compound; symmetry; method; formation energy per atom [eV atom⁻¹]
francium rubidium gold phosphide FrRb2Au3P2; R-3m; r2SCAN+rVV10; -0.57
Hf-Pt-Cu-In compound HfPtCuIn; F-43m; DFT-r2SCAN; -0.62